Computed values

Within DFT-PBEsol, the (11-20) surface plane of ordered Y2AgIn0.5Ga0.5 [R-3m] (5.1-Å-thick slab) is found to have a surface energy of 1.1 J/m².
Within DFT-r2SCAN, the (110) surface of NiBiTe [Pmn21] (12.7 Å film) is found to have a surface energy of 0.4 J/m².
Within WC, the (110) surface of Al2GeS [I-42d] (5.9 Å film) (remark: doubtful: it includes the strain energy of another functional's geometry) is found to have a surface energy of 0.8 J/m².
The (100) surface plane of RuNb7 [I4/mmm] (11.4-Å-thick slab) was studied in WC (remark: doubtful: it includes the strain energy of another functional's geometry), where its surface energy equals 2.5 J/m².
Within DFT-HSE06, the (100) surface plane of SrTe3 [P-42_1m] (7.8-Å-thick slab) (remark: doubtful: it includes the strain energy of another functional's geometry) is found to have a surface energy of 0.0 J/m².
The (110) surface plane of Ru3GeSi2 [P4/mmm] (4.2-Å-thick slab) was studied in DFT-PBEsol, where its surface energy equals 2.0 J/m².
Within DFT-HSE06, the (110) surface plane of Mg2Si3O8 [C2/m] (9.4-Å-thick slab) is found to have a surface energy of 1.3 J/m².
Within DFT-r2SCAN, the (10-11) surface plane of Co4Rh [R-3m] (6.6-Å-thick slab) is found to have a surface energy of 2.4 J/m².
Within HISS, the (001) surface plane of SnNb2 [I4/mmm] (13.6-Å-thick slab) (remark: doubtful: it includes the strain energy of another functional's geometry) is found to have a surface energy of 3.5 J/m².
The (010) surface plane of AgNiSe3 [C2/m] (17.3-Å-thick slab) was studied in DFT-r2SCAN, where its surface energy equals 0.8 J/m².
The (100) surface of Rb2MnHgCl6 [Fm-3m] (7.2 Å film) was studied in DFT-r2SCAN (remark: not the ground state; doubtful: the run may have ended in a false, metastable or unconverged electronic or spin state), where its surface energy equals 0.4 J/m².
Within r2SCAN+D3(BJ)-ATM, the (100) surface plane of ordered Mg0.4Cd0.2Zn0.4S [I-4m2] (5.9-Å-thick slab) is found to have a surface energy of 0.7 J/m².
Within r2SCAN+D3(BJ), the (010) surface plane of CdBeSe2 [Pmc2_1] (7.0-Å-thick slab) is found to have a surface energy of 0.6 J/m².
Within vdW-DF-cx, the (10-10) surface of BaTaSe3 [P63/mmc] (6.1 Å film) (remark: doubtful: it includes the strain energy of another functional's geometry) is found to have a surface energy of 0.4 J/m².
Within AM05, the (11-20) surface of BaSnO3 [R-3] (8.5 Å film) (remark: doubtful: it includes the strain energy of another functional's geometry) is found to have a surface energy of 0.7 J/m².
The (10-10) surface plane of Hf6NO [R-3] (8.0-Å-thick slab) was studied in DFT-PBEsol, where its surface energy equals 2.3 J/m².
The (010) surface plane of Ag4Pd3 [Immm] (4.0-Å-thick slab) was studied in DFT-HSE06 (remark: doubtful: it includes the strain energy of another functional's geometry), where its surface energy equals 1.1 J/m².
The (110) surface plane of CuRh8 [I4/mmm] (5.6-Å-thick slab) was studied in BEEF-vdW (remark: doubtful: it includes the strain energy of another functional's geometry), where its surface energy equals 2.2 J/m².
The (110) surface plane of Zn2Pt3 [P4/mmm] (6.0-Å-thick slab) was studied in MACE-MPA-0 (machine-learned potential), where its surface energy equals 1.5 J/m².
Within DFT-HSE06, the (11-20) surface plane of 3R-AgScO2 (6.4-Å-thick slab) is found to have a surface energy of 1.0 J/m².
Within HISS+SOC, the (100) surface plane of Cd2MgSe3 [C2/m] (11.8-Å-thick slab) (remark: doubtful: it includes the strain energy of another functional's geometry) is found to have a surface energy of 0.6 J/m².
The (101) surface of BaMgAu [P4/nmm] (11.9 Å film) was studied in vdW-DF3-opt1 (remark: doubtful: it includes the strain energy of another functional's geometry), where its surface energy equals 0.7 J/m².
The (101) surface of Ta5W4Pt [P4/mmm] (12.7 Å film) was studied in DFT-PBEsol, where its surface energy equals 3.4 J/m².
Within DFT-PBEsol, the (001) surface of CaPtGe [P213] (12.9 Å film) is found to have a surface energy of 1.2 J/m².
Within MEAM (force field), the (101) surface plane of Pt5Fe [P4/mmm] (8.0-Å-thick slab) is found to have a surface energy of 2.3 J/m².
Within DFT-PBEsol, the (010) surface of Au3Ag4 [Immm] (6.1 Å film) is found to have a surface energy of 1.2 J/m².
Within r2SCAN+SOC, the (100) surface plane of CsAsF4 [C2] (11.4-Å-thick slab) (remark: doubtful: it includes the strain energy of another functional's geometry) is found to have a surface energy of 0.1 J/m².
Within DFT-HSE06, the (110) surface plane of In4CuAg2 [C2/m] (8.1-Å-thick slab) (remark: doubtful: it includes the strain energy of another functional's geometry) is found to have a surface energy of 0.7 J/m².
The (100) surface of TiFe2Al5 [I4/mmm] (5.9 Å film) was studied in DFT-HSE06 (remark: doubtful: it includes the strain energy of another functional's geometry), where its surface energy equals 1.7 J/m².
Within DFT-PBEsol, the (100) surface of Cs2AgAuCl6 [I4/mmm] (7.2 Å film) is found to have a surface energy of 0.1 J/m².
Within DFT (LDA), the (100) surface plane of AlZn2SrSi [I4mm] (4.2-Å-thick slab) (remark: doubtful: it includes the strain energy of another functional's geometry) is found to have a surface energy of 1.2 J/m².
The (110) surface plane of Al3Co2Ti [P4/mmm] (4.0-Å-thick slab) was studied in PBEsol+SOC (remark: doubtful: it includes the strain energy of another functional's geometry), where its surface energy equals 2.2 J/m².